According to r²SCAN, monoclinic Bi2SrBaB2S8 (space group Cm) (remark: doubtful: the cell and its end members may not have kept one structure) has an excess enthalpy over a mechanical mixture of C2/m BaBiBS4 and C2/m SrBiBS4 of 1.488 meV/atom.